[hybrid DFT (HSE06)] wurtzite gallium nitride, Ru_Ga, charge -1, spin 2, about Cs symmetry, nucleus: Ga with 4 N at 1.90 to 1.96 Å, 3.24 Å from the atom with the most spin, mean of 2 alike (remark: the ground state is unsure; the isotropic part lacks core polarization): ⁶⁹Ga principal hyperfine coupling constant (smallest in magnitude) = 2.37 MHz, ⁶⁹Ga A-tensor eigenvalue of intermediate magnitude = 3.61 MHz, largest-magnitude principal value of the ⁶⁹Ga hyperfine tensor = 4.43 MHz
[hybrid DFT (HSE06)] beta-gallium(III) oxide, N_O-Li_Ga pair, charge +1, spin 1, on the Ga site with 4 O at a mean 1.84 Å and the O site with 3 Ga at a mean 1.91 Å, about C1 symmetry, nucleus: Ga with 4 O at 1.80 to 1.99 Å, 2.74 Å from the atom with the most spin (remark: the isotropic part lacks core polarization): ⁶⁹Ga principal hyperfine coupling constant (smallest in magnitude) = 53.8 MHz, ⁶⁹Ga A-tensor eigenvalue of intermediate magnitude = 54.3 MHz, largest-magnitude principal value of the ⁶⁹Ga hyperfine tensor = 74.9 MHz